First-principles data

Calculations on Cu2TiZn3 [P6_3/mmc, No. 194] with r2SCAN yield an abs(C_Q) for Cu of 8.88 MHz and a max. NQR freq. (Cu) of 4.44 MHz.